DFT results

Q: What does EAM (force field) give for the (110) surface plane of Pt3Ag7 (Pmm2) (4.6 Å film)?
A: The surface energy is 1.26 J/m².

Task: estimate the WC result for AuCu4Mg3Zn (Fmm2) (remark: doubtful: it includes the strain energy of another functional's geometry).
Answer: formation energy -0.12 eV per atom

Q: What does PBE0 give for Al incorporated on the In sublattice in In2Ga5Sb7 (P1) (1 in 4)?
A: The calculated widest gap near the Fermi level is 1.498 eV and the calculated gap between filled and empty levels is 1.498 eV.

Q: What does DFT (r2SCAN) give for the (110) surface of NbIrCuAl (F-43m) (8.7 Å film)?
A: The surface energy is 2.09 J/m².

Q: What does LAK give for Si3C (Cmcm)?
A: The density of states within about 0.4 eV of the Fermi level is 0.057 states/eV per atom.

Q: What does PET-MAD-S 1.6 (machine-learned potential) give for a neutral Ca vacancy in Ca4GaSb (P4/mmm) (24-atom cell, from the pure elements)?
A: The formation energy is 1.75 eV.

Q: What does PET-OMat-S (machine-learned potential) give for GaAl2AsSb2 (Cm) (remark: without LO-TO splitting)?
A: The highest zone-center phonon is 330 cm⁻¹.

Task: estimate the DFT (r2SCAN) result for Ge substituting for Al (site 2 of 2) in Ga2Al3P5 (C2) (1 in 9).
Answer: lattice constant a 12.21 Å, lattice constant b 5.470 Å, lattice constant c 8.654 Å, mean distance from the doped site to its 4 nearest neighbours 2.392 Å and change in volume per atom 0.045 %

Task: estimate the DFT (PBEsol) result for the neutral Pd vacancy in MgPdCuO4 (Imma) (28-atom cell) (remark: doubtful: the moment doesn't fit the electron count, so bands are partly filled on this k-mesh).
Answer: calculated gap between filled and empty levels 0.000 eV

Q: What does DFT (PBEsol) give for a (010)-oriented film of Ti5In (about 12 Å thick, with Zr for the outermost Ti)?
A: The work function is 4.30 eV.

Task: estimate the PBEsol+D3 result for P2S3 (P21/c).
Answer: calculated band gap 2.22 eV

Task: estimate the DFT (r2SCAN) result for Pb incorporated on the Ge sublattice in CaB2GeO6 (R-3) (1 in 4).
Answer: lattice constant a 4.763 Å, lattice constant c 15.92 Å, mean distance from the doped site to its 6 nearest neighbours 2.130 Å and change in volume per atom 4.212 %

Task: estimate the HSE06+D3(BJ) result for a sheet of Sn2Se3Te (Pmn21) (1 layer) (remark: doubtful).
Answer: electron affinity 5.06 eV

Q: What does hybrid DFT (HSE06) give for KRhSe2 (R3m)?
A: The calculated smallest direct gap is 1.966 eV.

Task: estimate the DFT (r2SCAN) result for the (110) surface of Zr3Mn2Zn (P4/mmm) (6.8 Å film).
Answer: work function 4.12 eV

Q: What does DFT (r2SCAN) give for the (001) surface of Cu8Sn (I4/mmm) (3.7 Å film)?
A: The work function is 4.50 eV.

Q: What does BLYP give for the (110) surface plane of Y2IrNi (Fm-3m) (7.1 Å film)?
A: The calculated band gap is 0.00 eV.

Q: What does r²SCAN+D3(BJ) give for Si incorporated on the S sublattice (4-fold site) in Bi2OS2 (Cmme) (1 in 12)?
A: The lattice constant a is 5.592 Å, the lattice constant b is 5.578 Å, the lattice constant c is 13.91 Å, the mean distance from the doped site to its 4 nearest neighbours is 2.830 Å and the change in volume per atom is 0.200 %.

Task: estimate the hybrid DFT (HSE06) result for the neutral Cu vacancy in CuPtSb (F-43m) (24-atom cell, from the pure elements) (remark: doubtful: it includes the strain energy of another functional's geometry).
Answer: formation energy 0.59 eV

Q: What does hybrid DFT (HSE06) give for the (001) surface plane of Hf2Zn3 (Cmcm) (8.4 Å film)?
A: The density of states within about 0.2 eV of the Fermi level is 0.791 states/eV per atom.

Q: What does hybrid DFT (HSE06) give for MoSn3S4Te4 (Cm) (remark: doubtful: it relaxed to a cell whose proportions differ from the given one's by over 8%)?
A: The density of states within about 0.4 eV of the Fermi level is 0.163 states/eV per atom.

Q: What does SG4 give for BaAu2GaGe (I-4m2) (remark: doubtful: it includes the strain energy of another functional's geometry)?
A: The formation energy is -0.53 eV per atom.

Q: What does hybrid DFT (HSE06) give for the (001) surface of Ta2Nb9 (C2/m) (18.6 Å film)?
A: The calculated band gap is 0.00 eV.

Task: estimate the HSEsol result for neutral Sc on the Zn site in Sc4PdZnAl2 (R-3m) (32-atom cell).
Answer: density of states within about 0.4 eV of the Fermi level 0.560 states/eV per atom

Task: estimate the HISS result for the (110) surface plane of Ag8In3 (C2/m) (3.7 Å film) (remark: doubtful: it includes the strain energy of another functional's geometry).
Answer: surface energy 0.88 J/m²

Q: What does DFT (r2SCAN) give for TiAu3Zn3 (R-3)?
A: The magnetic moment is 0.15 μB per atom.

Task: estimate the DFT (r2SCAN) result for Ga incorporated on the Si sublattice in Ag2CdSiSe2Te2 (C2) (1 in 4).
Answer: lattice constant a 13.77 Å, lattice constant b 6.061 Å, lattice constant c 6.045 Å, mean distance from the doped site to its 4 nearest neighbours 2.516 Å and change in volume per atom 0.403 %

Task: estimate the WC result for the (100) surface plane of HfRuSi (Pnma) (15.9 Å film) (remark: doubtful: it includes the strain energy of another functional's geometry).
Answer: surface energy 2.81 J/m²

Task: estimate the DFT (r2SCAN) result for Tc incorporated on the Mn sublattice in a sheet of Mn2CoO6 (1 in 8) (remark: doubtful).
Answer: lattice constant a 4.936 Å, height between the outermost atoms 1.919 Å, mean distance from the doped site to its 6 nearest neighbours 1.966 Å and change in area per atom 1.278 %

Task: estimate the DFT (PBEsol) result for the (100) surface plane of CaY2Zn2 (P4/mbm) (12.3 Å film).
Answer: work function 3.45 eV

Q: What does DFT (LDA) give for a neutral O interstitial in ScZr2InN (P4/mmm) (30-atom cell)?
A: The density of states within about 0.4 eV of the Fermi level is 0.618 states/eV per atom.

Q: What does DFT (LDA) give for Ge7S3SeTe3 (P1)?
A: The calculated gap between filled and empty levels is 0.093 eV.